Simulation summary

| Formula | Case | Method | Remark | Initial-state average ICOHP of the back bonds to Ir left unbroken, for surface Ir that gains 1 added I neighbours [eV] | Final-state average ICOHP of the unbroken back bonds to Ir of surface Ir atoms having 1 added I neighbours [eV] |
|---|---|---|---|---|---|
| iridium (111) surface, bare before adsorption, with 7.9 × 10¹⁴ I atoms/cm² adsorbed | cell area 0.76 nm² | r2SCAN+rVV10 | from a provisional projection | -1.53 | -1.48 |